When Bi on Al's site in alpha-AlF3 [R-3c] is calculated with HSE, the lowest stable charge is -2 e.
We ran HSE on a Cr interstitial defect (Cr_i) in ordered Ga0.125Al0.875N [Cm] (ordered phase of the alloy) (remark: a lower state may be missing; a charge may not be stable; this method missed its lab check) and found that its lowest stable charge is -2 e.
When a C interstitial defect (C_i) in ordered Hf0.5Zr0.5O2 [P-1] (ordered phase of the alloy) is calculated with HSE (remark: a lower state may be missing; this method missed its lab check), the lowest stable charge is -2 e.
We ran HSE on a P interstitial defect (P_i) in ordered AlSb0.125As0.875 [F-43m] (ordered phase of the alloy) (remark: a lower state may be missing; a further charge may be stable; this method missed its lab check) and found that its lowest stable charge is -1 e.
When a Br-on-S substitution (Br_S) in 2H-molybdenum disulfide is calculated with HSE (remark: this method missed its lab check), the lowest stable charge is 0.00 e.
When a Ti interstitial defect (Ti_i) in trigonal tellurium is calculated with HSE (remark: a lower state may be missing; a further charge may be stable; this method missed its lab check), the lowest stable charge is 0.00 e.
When a Ti interstitial defect (Ti_i) in silicon carbodiimide nitride [Aea2] is calculated with r2SCAN with HSE06 band edges (remark: a lower state may be missing; a charge may not be stable; the carriers may be the host's own), the lowest stable charge is -3 e.
We ran HSE on a Re-on-Ga substitution (Re_Ga) in ordered Ga0.75Al0.25P [P-43m] (ordered phase of the alloy) and found that its lowest stable charge is -1 e.
When a Cd-on-Mo substitution (Cd_Mo) in 2H-molybdenum diselenide [P63/mmc] is calculated with HSE (remark: a charge may not be stable), the lowest stable charge is -2 e.
When a Co-on-Al substitution (Co_Al) in ordered In0.5Al0.5P [P-4m2] is calculated with r2SCAN with HSE06 band edges (remark: a charge may not be stable; this method missed its lab check), the lowest stable charge is -2 e.
We ran DD-RSH-CAM on an Ar interstitial defect (Ar_i) in monoclinic arsenic triselenide [P21/c] (remark: the carriers may be the host's own; a lower state may be missing; this method missed its lab check) and found that its lowest stable charge is -2 e.
We ran HSE on a C interstitial defect (C_i) in t-hafnium oxide (remark: a lower state may be missing; this method missed its lab check) and found that its lowest stable charge is -2 e.
When a Pd-on-W substitution (Pd_W) in tungsten trioxide [P21/c] is calculated with DD-RSH-CAM, the lowest stable charge is -3 e.
When Pd on In's site in InAl3As4 [P-43m] (an ordered alloy) is calculated with DD-RSH-CAM (remark: a charge may not be stable), the lowest stable charge is -3 e.
When a Pd-on-Al substitution (Pd_Al) in ordered AlSb0.75As0.25 [P-43m] (ordered phase of the alloy) is calculated with r2SCAN+rVV10 with HSE06 band edges (remark: a charge may not be stable), the lowest stable charge is -2 e.
When Zn on Ba's site in rhombohedral BaTiO3 [R3m] is calculated with r2SCAN with HSE06 band edges (remark: a further charge may be stable), the lowest stable charge is 0.00 e.